{"formula": "a-SiO2 with a surface OH coverage of 4.1 per nm²", "case": "reaction [C2H3O2]* + CoCp(CO)2 → [C2H3O2]Co(C5H5)(CO)* + CO (CoCp(CO)2 = dicarbonyl(cyclopentadienyl)cobalt) at a full inhibitor layer of acetic acid (bound by AcOH + OH* → C2H3O2* + H2O; 3.4 per nm²), 1.45 nm² supercell", "xc": "r2SCAN+rVV10", "remark": "an unconfirmed saddle; one patch of a glass that a learned potential made; the slab has a lower form", "Bader charge of the reacting O atom at the transition state [e]": -1.23, "Bader charge of the reacting Co atom at the transition state [e]": 0.83, "Bader charge of the reacting C atom at the transition state [e]": 1.01}
{"formula": "amorphous HfO2 with 6.7 F per nm²", "case": "reaction C4H9S* → C4H8 + S* + H* at a full inhibitor layer of butanethiol (bound by BuSH + F* → C4H9S* + HF; 4.2 per nm²), 1.19 nm² cell", "xc": "r2SCAN+rVV10", "remark": "one patch of a glass that a learned potential made; the slab has a lower form", "Bader charge of the reacting O atom at the transition state [e]": -1.31, "Bader charge of the reacting S atom at the transition state [e]": -0.98, "Bader charge of the reacting H atom at the transition state [e]": 0.47}